[r2SCAN meta-GGA] amorphous InGaZnO4 of low density (5.24 g/cm³), O atom (bonded to 1 Ga and 2 Zn; 2.94 Å from the defect) at an O vacancy holding one H (charge +1; as H on metal; the missing O was bonded to 2 Ga and 1 Zn; nearest metals Ga at 1.8 Å, Ga at 1.9 Å, Zn at 2.6 Å, Zn at 3.0 Å and Zn at 3.2 Å) (remark: such values missed their lab check; a learned potential made the glass): quadrupole coupling C_Q of ¹⁷O = 3.50 MHz, field-gradient asymmetry η = 0.18